{"compound": "Y2Pd4InGe3", "space_group": "P-4m2", "method": "r²SCAN", "V_zz(Y) [×10²¹ V/m²]": 2.93, "EFG asymmetry parameter η at the Y site": 0.68, "V_zz(In) [×10²¹ V/m²]": -9.91, "EFG asymmetry parameter η at the In site": 0.00, "absolute value of the nuclear quadrupole coupling constant of indium [MHz]": 185, "highest In NQR frequency [MHz]": 30.8}
{"compound": "Ti2VAuC", "space_group": "P4/mmm", "method": "r²SCAN", "V_zz(Ti) [×10²¹ V/m²]": -10.8, "EFG asymmetry parameter η at the Ti site": 0.01, "absolute value of the nuclear quadrupole coupling constant of titanium [MHz]": 64.5, "highest Ti NQR frequency [MHz]": 13.8, "V_zz(V) [×10²¹ V/m²]": -11.2, "EFG asymmetry parameter η at the V site": 0.02}
{"compound": "Mg2MnRh3", "space_group": "Cmmm, no. 65", "method": "r²SCAN", "V_zz(Mn) [×10²¹ V/m²]": -0.57, "EFG asymmetry parameter η at the Mn site": 0.00, "absolute value of the nuclear quadrupole coupling constant of manganese [MHz]": 4.51, "highest Mn NQR frequency [MHz]": 1.35}
{"compound": "CaY12Ni6", "space_group": "Im-3, no. 204", "method": "r²SCAN", "V_zz(Ca) [×10²¹ V/m²]": 0.00, "V_zz(Y) [×10²¹ V/m²]": -4.83, "EFG asymmetry parameter η at the Y site": 0.28, "V_zz(Ni) [×10²¹ V/m²]": 7.07, "EFG asymmetry parameter η at the Ni site": 0.49, "absolute value of the nuclear quadrupole coupling constant of nickel [MHz]": 27.7}
{"compound": "Ba5SnI4", "space_group": "I4/m, no. 87", "method": "r2SCAN+rVV10", "V_zz(Sn) [×10²¹ V/m²]": 5.08, "EFG asymmetry parameter η at the Sn site": 0.00, "V_zz(I) [×10²¹ V/m²]": 1.98, "EFG asymmetry parameter η at the I site": 0.96, "absolute value of the nuclear quadrupole coupling constant of iodine [MHz]": 33.0, "highest I NQR frequency [MHz]": 8.77}
{"compound": "NH4BC4N4", "space_group": "I41/a, no. 88", "method": "r2SCAN+rVV10", "V_zz(C) [×10²¹ V/m²]": -4.90, "EFG asymmetry parameter η at the C site": 0.04, "V_zz(H) [×10²¹ V/m²]": 2.91, "EFG asymmetry parameter η at the H site": 0.00, "absolute value of the nuclear quadrupole coupling constant of hydrogen [MHz]": 0.201, "highest H NQR frequency [MHz]": 0.151}
{"compound": "Zr6MnGe2", "space_group": "P-62m", "method": "r²SCAN", "V_zz(Mn) [×10²¹ V/m²]": 2.29, "EFG asymmetry parameter η at the Mn site": 0.00, "absolute value of the nuclear quadrupole coupling constant of manganese [MHz]": 18.3, "highest Mn NQR frequency [MHz]": 5.49, "V_zz(Ge) [×10²¹ V/m²]": 3.98, "EFG asymmetry parameter η at the Ge site": 0.00}
{"compound": "AuSH", "space_group": "Aem2, no. 39", "method": "r2SCAN+rVV10", "V_zz(H) [×10²¹ V/m²]": 1.79, "EFG asymmetry parameter η at the H site": 0.03, "absolute value of the nuclear quadrupole coupling constant of hydrogen [MHz]": 0.124, "highest H NQR frequency [MHz]": 0.094, "V_zz(S) [×10²¹ V/m²]": 8.86, "EFG asymmetry parameter η at the S site": 0.87}
{"compound": "MgGa2GeO6", "space_group": "C2/c, no. 15", "method": "r²SCAN", "V_zz(Mg) [×10²¹ V/m²]": -1.78, "EFG asymmetry parameter η at the Mg site": 0.66, "absolute value of the nuclear quadrupole coupling constant of magnesium [MHz]": 8.54, "highest Mg NQR frequency [MHz]": 2.39, "V_zz(Ga) [×10²¹ V/m²]": -5.77, "EFG asymmetry parameter η at the Ga site": 0.75}
{"compound": "C12H9F3N2Si", "space_group": "P-1, no. 2", "method": "r2SCAN+rVV10", "V_zz(Si) [×10²¹ V/m²]": -4.99, "EFG asymmetry parameter η at the Si site": 0.25}
{"compound": "CaInMoF6", "space_group": "P-31c, no. 163", "method": "r2SCAN+U", "V_zz(F) [×10²¹ V/m²]": 6.91, "EFG asymmetry parameter η at the F site": 0.36}
{"compound": "Pd3Sn2Ge", "space_group": "P21/m, no. 11", "method": "r²SCAN", "V_zz(Ge) [×10²¹ V/m²]": -6.11, "EFG asymmetry parameter η at the Ge site": 0.20, "absolute value of the nuclear quadrupole coupling constant of germanium [MHz]": 29.0, "highest Ge NQR frequency [MHz]": 4.81}
{"compound": "FrCuInF6", "space_group": "Imma, no. 74", "method": "r²SCAN", "V_zz(Fr) [×10²¹ V/m²]": 5.65, "EFG asymmetry parameter η at the Fr site": 0.75, "V_zz(Cu) [×10²¹ V/m²]": 27.7, "EFG asymmetry parameter η at the Cu site": 0.00, "absolute value of the nuclear quadrupole coupling constant of copper [MHz]": 147, "highest Cu NQR frequency [MHz]": 73.6}
{"compound": "UTaN2", "space_group": "Pnma", "method": "r²SCAN", "V_zz(Ta) [×10²¹ V/m²]": 7.84, "EFG asymmetry parameter η at the Ta site": 0.33, "absolute value of the nuclear quadrupole coupling constant of tantalum [MHz]": 601, "highest Ta NQR frequency [MHz]": 127}
{"compound": "CaMg2In", "space_group": "Pmmn, no. 59", "method": "r²SCAN", "V_zz(Ca) [×10²¹ V/m²]": 0.37, "EFG asymmetry parameter η at the Ca site": 0.17, "absolute value of the nuclear quadrupole coupling constant of calcium [MHz]": 0.365, "highest Ca NQR frequency [MHz]": 0.078, "V_zz(Mg) [×10²¹ V/m²]": 0.81, "EFG asymmetry parameter η at the Mg site": 0.01}
{"compound": "C6H9NO4", "space_group": "P212121, no. 19", "method": "r2SCAN+rVV10", "V_zz(N) [×10²¹ V/m²]": -7.52, "EFG asymmetry parameter η at the N site": 0.27, "absolute value of the nuclear quadrupole coupling constant of nitrogen [MHz]": 3.72, "highest N NQR frequency [MHz]": 3.04}